{"formula": "(10-10)-oriented hexagonal MgIrGe surface", "sg": "P-62m, no. 189", "case": "thickness t = 17.1 Å", "xc": "r2SCAN", "γ_surf [J/m^2]": 1.73}
{"formula": "Hf4Ir3RhCo4Ga4", "sg": "P-43m", "xc": "r2SCAN", "calculated band gap [eV]": 0.00}
{"formula": "tetragonal SrLaRh2N2", "sg": "P-4m2, no. 115", "case": "point defect V_Sr^0, supercell size: 24 atoms", "xc": "r2SCAN", "average nearest-neighbor outward relaxation at the defect site [Å]": 0.036, "largest atomic shift in the host crystal [Å]": 0.141}
{"formula": "WZnAl2", "sg": "I-4m2", "case": "neutral Zn-on-W antisite, 36-atom cell", "xc": "HSE06", "density of states within about 0.4 eV of the Fermi energy [states/eV per atom]": 0.147}